First-principles data

When Ru_i in ordered In0.125Al0.875N (space group #8) (an ordered alloy, with chemical potentials relative to the elements of -0.97 eV for Ru) is calculated with r²SCAN with HSE06 band edges (remark: a lower state may be missing; not converged with the cell's size; not checked against measurements), the defect formation energy of the +1 charge state for EF at the valence band edge is 5.66 eV, the defect formation energy of the -1 charge state for EF at the valence band edge is 12.52 eV and the defect formation energy of the -2 charge state for EF at the valence band edge is 16.98 eV.
When Ru_C in 4H-SiC (on the 2a site with 4 Si neighbours at a mean 1.89 Å, in the growth that favours it most, with chemical potentials relative to the elements of -0.84 eV for Ru and -0.11 eV for C) is calculated with r²SCAN with HSE06 band edges (remark: not converged with the cell's size; an unsure finite-size correction; not checked against measurements), the defect formation energy of the +4 charge state for EF at the valence band edge is 4.91 eV and the defect formation energy of the +3 charge state for EF at the valence band edge is 4.24 eV.
We ran r²SCAN+rVV10 with HSE06 band edges on Ta_In in zinc-blende InSb (in the growth that favours it most, with chemical potentials relative to the elements of -0.26 eV for Ta and -0.23 eV for In) (remark: an unsure finite-size correction; not checked against measurements) and found that its defect formation energy of the +2 charge state for EF at the valence band edge is 2.39 eV, its defect formation energy of the +1 charge state for EF at the valence band edge is 2.42 eV, its defect formation energy of the 0 charge state for EF at the valence band edge is 2.63 eV, its defect formation energy of the -1 charge state for EF at the valence band edge is 3.67 eV and its formation energy for EF in the middle of the band gap is 2.60 eV.
We ran r²SCAN+rVV10 with HSE06 band edges on Hf_Zn in zinc-blende ZnTe (in the growth that favours it most, with chemical potentials relative to the elements of -0.92 eV for Hf and -0.06 eV for Zn) (remark: an unsure finite-size correction; not checked against measurements) and found that its defect formation energy of the -4 charge state for EF at the valence band edge is 12.23 eV.
We ran r²SCAN with HSE06 band edges on S on O's site in HfSiO4 (space group I41/amd) (in the growth that favours it most, with chemical potentials relative to the elements of 0 eV for S and -3.12 eV for O) (remark: not checked against measurements) and found that its defect formation energy of the +3 charge state for EF at the valence band edge is -1.48 eV, its defect formation energy of the +2 charge state for EF at the valence band edge is -0.73 eV, its defect formation energy of the +1 charge state for EF at the valence band edge is 0.93 eV, its defect formation energy of the 0 charge state for EF at the valence band edge is 2.60 eV, its defect formation energy of the -1 charge state for EF at the valence band edge is 9.11 eV and its defect formation energy of the -2 charge state for EF at the valence band edge is 14.71 eV.
When Ca on Hf's site in monoclinic HfO2 (space group P21/c) (in the growth that favours it most, with chemical potentials relative to the elements of -5.74 eV for Ca and -9.21 eV for Hf) is calculated with r²SCAN with HSE06 band edges + a polaron self-interaction correction (remark: not checked against measurements), the defect formation energy of the -1 charge state for EF at the valence band edge is 4.49 eV.
When Cr_i in sapphire (Al2O3) (in the growth that favours it most, with chemical potentials relative to the elements of 0 eV for Cr) is calculated with r²SCAN with HSE06 band edges (remark: a lower state may be missing; the guest may have taken a host atom's site; an unsure finite-size correction; not checked against measurements), the defect formation energy of the +4 charge state for EF at the valence band edge is -7.79 eV and the defect formation energy of the +3 charge state for EF at the valence band edge is -6.93 eV.
We ran r²SCAN with HSE06 band edges on Si_i in ferroelectric orthorhombic ZrO2 (in the growth that favours it most, with chemical potentials relative to the elements of -0.07 eV for Si) (remark: a lower state may be missing; an unsure finite-size correction; not checked against measurements) and found that its defect formation energy of the +4 charge state for EF at the valence band edge is -10.28 eV and its formation energy for EF in the middle of the band gap is 0.72 eV.
We ran HSE06 on interstitial Zn in cubic Y2O3 (space group Ia-3) (with the pure elements as reservoirs) (remark: a lower state may be missing; the guest may have taken a host atom's site; not checked against measurements) and found that its defect formation energy of the -2 charge state for EF at the valence band edge is 14.71 eV.
When As_i in zinc-blende AlP (space group #216) (in the growth that favours it most, with chemical potentials relative to the elements of 0 eV for As) is calculated with r²SCAN with HSE06 band edges (remark: a lower state may be missing; an unsure finite-size correction; not checked against measurements), the defect formation energy of the +5 charge state for EF at the valence band edge is 2.69 eV and the defect formation energy of the +4 charge state for EF at the valence band edge is 2.08 eV.
When C_i in zinc-blende Ge0.5Si0.5 (space group #216) (in the growth that favours it most, with chemical potentials relative to the elements of -0.59 eV for C) is calculated with r²SCAN with HSE06 band edges (remark: a lower state may be missing; not checked against measurements), the defect formation energy of the +1 charge state for EF at the valence band edge is 4.21 eV, the defect formation energy of the 0 charge state for EF at the valence band edge is 4.57 eV, the defect formation energy of the -1 charge state for EF at the valence band edge is 5.45 eV, the defect formation energy of the -2 charge state for EF at the valence band edge is 6.69 eV and the formation energy for EF in the middle of the band gap is 4.57 eV.
We ran r²SCAN+rVV10 with HSE06 band edges on Au_i in 2H-MoS2 (space group #194) (in the growth that favours it most, with chemical potentials relative to the elements of 0 eV for Au) (remark: a lower state may be missing; not checked against measurements) and found that its defect formation energy of the +1 charge state for EF at the valence band edge is 1.85 eV, its defect formation energy of the 0 charge state for EF at the valence band edge is 3.08 eV and its formation energy for EF in the middle of the band gap is 2.59 eV.
When Y_Ge in diamond-cubic Ge (space group #227) (in the growth that favours it most, with chemical potentials relative to the elements of -2.07 eV for Y and 0 eV for Ge) is calculated with r²SCAN with HSE06 band edges (remark: an unsure finite-size correction; not checked against measurements), the defect formation energy of the -1 charge state for EF at the valence band edge is 3.66 eV, the defect formation energy of the -2 charge state for EF at the valence band edge is 4.79 eV and the formation energy for EF in the middle of the band gap is 3.28 eV.
We ran r²SCAN+rVV10 with HSE06 band edges on Mn_W in 2H-WSe2 (in the growth that favours it most, with chemical potentials relative to the elements of -1.79 eV for Mn and -1.45 eV for W) (remark: a lower state may be missing; not checked against measurements) and found that its defect formation energy of the +1 charge state for EF at the valence band edge is 1.50 eV.
We ran r²SCAN with HSE06 band edges on B_In in wurtzite InN (with chemical potentials relative to the elements of -2.55 eV for B and 0 eV for In) (remark: an unsure finite-size correction; not checked against measurements) and found that its defect formation energy of the +4 charge state for EF at the valence band edge is 1.80 eV, its defect formation energy of the +3 charge state for EF at the valence band edge is 2.21 eV and its defect formation energy of the +1 charge state for EF at the valence band edge is 2.58 eV.
We ran r²SCAN with HSE06 band edges on N_i in anatase (TiO2) (in the growth that favours it most, with chemical potentials relative to the elements of -1.03 eV for N) (remark: a lower state may be missing; not checked against measurements) and found that its defect formation energy of the +4 charge state for EF at the valence band edge is -2.66 eV, its defect formation energy of the +3 charge state for EF at the valence band edge is -1.63 eV, its defect formation energy of the +2 charge state for EF at the valence band edge is 0.54 eV, its defect formation energy of the 0 charge state for EF at the valence band edge is 5.10 eV, its defect formation energy of the -1 charge state for EF at the valence band edge is 7.11 eV and its defect formation energy of the -3 charge state for EF at the valence band edge is 14.88 eV.
We ran r²SCAN with HSE06 band edges on Br on O's site in HfZrO4 (space group P-1) (an ordered alloy, on the 2i site with 1 Hf + 2 Zr + 1 O neighbours at a mean 2.20 Å, in the growth that favours it most, with chemical potentials relative to the elements of -1.94 eV for Br and -5.3 eV for O) (remark: not converged with the cell's size; not checked against measurements) and found that its defect formation energy of the +1 charge state for EF at the valence band edge is -0.50 eV, its defect formation energy of the -1 charge state for EF at the valence band edge is 9.71 eV and its formation energy for EF in the middle of the band gap is 2.19 eV.
When Mo_i in α-AlF3 (in the growth that favours it most, with chemical potentials relative to the elements of 0 eV for Mo) is calculated with r²SCAN with HSE06 band edges (remark: a lower state may be missing; an unsure finite-size correction; not checked against measurements), the defect formation energy of the +4 charge state for EF at the valence band edge is -9.65 eV, the defect formation energy of the +3 charge state for EF at the valence band edge is -8.78 eV, the defect formation energy of the +2 charge state for EF at the valence band edge is -4.54 eV, the defect formation energy of the -3 charge state for EF at the valence band edge is 38.73 eV and the formation energy for EF in the middle of the band gap is 5.98 eV.
When H_O in rhombohedral YOF (space group #166) (in the growth that favours it most, with chemical potentials relative to the elements of -1.21 eV for H and -6.61 eV for O) is calculated with r²SCAN with HSE06 band edges (remark: not checked against measurements), the defect formation energy of the +1 charge state for EF at the valence band edge is -4.58 eV, the defect formation energy of the 0 charge state for EF at the valence band edge is 1.14 eV, the defect formation energy of the -1 charge state for EF at the valence band edge is 6.64 eV and the formation energy for EF in the middle of the band gap is -1.26 eV.
When Zr_Ge in rhombohedral GeTe (with the pure elements as reservoirs) is calculated with HSE06 (remark: not converged with the cell's size; a hybrid suits this metal reservoir poorly; not checked against measurements), the defect formation energy of the +1 charge state for EF at the valence band edge is -1.29 eV.
When Pb_B in h-BN (space group #194) (in the growth that favours it most, with chemical potentials relative to the elements of 0 eV for Pb and -1.77 eV for B) is calculated with r²SCAN+rVV10 with HSE06 band edges (remark: not converged with the cell's size; an unsure finite-size correction; not checked against measurements), the defect formation energy of the -3 charge state for EF at the valence band edge is 21.07 eV.
We ran r²SCAN with HSE06 band edges on Cl_i in ferroelectric LiNbO3 (in the growth that favours it most, with chemical potentials relative to the elements of -1.2 eV for Cl) (remark: a lower state may be missing; the guest may have taken a host atom's site; not checked against measurements) and found that its defect formation energy of the +3 charge state for EF at the valence band edge is -1.57 eV, its defect formation energy of the +1 charge state for EF at the valence band edge is 2.37 eV and its formation energy for EF in the middle of the band gap is 4.88 eV.
When Gd_Cd in wurtzite CdSe (with chemical potentials relative to the elements of 0 eV for Gd and 0 eV for Cd) is calculated with r²SCAN+rVV10 with HSE06 band edges (remark: the guest's 4f shell is frozen; not checked against measurements), the defect formation energy of the +1 charge state for EF at the valence band edge is -3.75 eV and the formation energy for EF in the middle of the band gap is -2.96 eV.
We ran r²SCAN with HSE06 band edges on Gd on Ge's site in GeSi3 (space group P-4m2) (an ordered alloy, with chemical potentials relative to the elements of 0 eV for Gd and 0 eV for Ge) (remark: not converged with the cell's size; the guest's 4f shell is frozen; not checked against measurements) and found that its defect formation energy of the +1 charge state for EF at the valence band edge is 2.11 eV, its defect formation energy of the 0 charge state for EF at the valence band edge is 2.57 eV, its defect formation energy of the -1 charge state for EF at the valence band edge is 2.85 eV, its defect formation energy of the -2 charge state for EF at the valence band edge is 4.33 eV and its formation energy for EF in the middle of the band gap is 2.39 eV.